DFT results

crystal & space group & system & theory & result \\
\hline
FeCoSi & P$\bar{6}$2m & - & r2SCAN meta-GGA & lattice constant a 5.914 angstrom; c lattice constant 3.377 angstrom \\
ZnIn5Te8 & C2 & - & r2SCAN meta-GGA & lattice constant a 8.960 angstrom; lattice constant b 12.61 angstrom; c lattice constant 8.956 angstrom \\
CdHg$_2$Te$_3$ & Cc & zinc-on-cadmium substitution (Zn$_{Cd}$), substitution level 1/6 & r2SCAN meta-GGA & lattice constant a 8.011 angstrom; lattice constant b 13.89 angstrom; c lattice constant 8.005 angstrom; avg. dopant–NN distance (4 neighbors) 2.675 angstrom; per-atom volume change ΔV/V$_0$ -1.218 % \\
La$_5$Pb$_3$S & P6$_3$/mcm & bismuth-on-lead substitution (Bi$_{Pb}$), substitution level 1/12 & r2SCAN meta-GGA & lattice constant a 9.675 angstrom; c lattice constant 7.127 angstrom; avg. dopant–NN distance (13 neighbors) 3.731 angstrom; per-atom volume change ΔV/V$_0$ -0.206 % \\
K2TlSbCl6 & R3 & Bi substituting for Sb, 1 in 4 & DFT (PBEsol) & lattice constant a 7.630 angstrom; c lattice constant 19.60 angstrom; avg. dopant–NN distance (6 neighbors) 2.715 angstrom; per-atom volume change ΔV/V$_0$ 0.512 % \\
ordered In$_{0.5}$Ga$_{0.5}$S & I4/mcm & - & r2SCAN meta-GGA & lattice constant a 7.891 angstrom; c lattice constant 5.909 angstrom \\
ZrPdAl$_5$ & P4/mmm & - & r2SCAN meta-GGA & lattice constant a 4.217 angstrom; c lattice constant 6.741 angstrom \\
FeCo$_4$Pd$_3$ & Pm & - & r2SCAN meta-GGA & lattice constant a 4.532 angstrom; lattice constant b 2.669 angstrom; c lattice constant 8.613 angstrom; theoretical density 9.910 g/cm^3; avg. NN distance r$_{NN}$ 2.515 angstrom; avg. distance from Pd to its 12 NNs 2.641 angstrom \\
Sc$_4$Pd$_2$CuGa & R$\bar{3}$m & - & r2SCAN meta-GGA & lattice constant a 4.660 angstrom; c lattice constant 22.87 angstrom \\
AuCoS$_2$ & P2/c & - & r2SCAN meta-GGA & lattice constant a 6.784 angstrom; lattice constant b 3.361 angstrom; c lattice constant 5.880 angstrom; theoretical density 8.003 g/cm^3; avg. NN distance r$_{NN}$ 2.253 angstrom; interaxial angle β in the conventional cell 97.93 ° \\
CdHgTe2 & P3m1 & Al substituting for Cd (site 3 of 3), 1 in 9 & r2SCAN meta-GGA & lattice constant a 4.662 angstrom; c lattice constant 22.57 angstrom; avg. dopant–NN distance (4 neighbors) 2.674 angstrom; per-atom volume change ΔV/V$_0$ -0.014 % \\
Sr$_2$Au$_2$Sb & Immm & - & r2SCAN meta-GGA & lattice constant a 4.650 angstrom; lattice constant b 6.728 angstrom; c lattice constant 8.819 angstrom; theoretical density 8.317 g/cm^3; avg. NN distance r$_{NN}$ 3.014 angstrom; minimum distance between any two atoms 2.777 angstrom \\